First-principles data

| compound | symmetry | functional | result |
|---|---|---|---|
| iron gallium antimonide Fe₆GaSb₃ | R3m, #160 | r2SCAN meta-GGA | elongation of the equilibrium shape 1; flatness of the equilibrium shape 1.44; share of the equilibrium shape on its main form of face 52 %; mean surface energy of the equilibrium shape 0.72 J/m²; formation energy of a 5 nm particle 0.162 eV per atom; sphericity of the equilibrium shape 0.86 |
| La1 Mg1 O6 Sb1 Sr1(112) surface | Pc, #7 | r2SCAN meta-GGA | surface energy 1.41 J/m2 |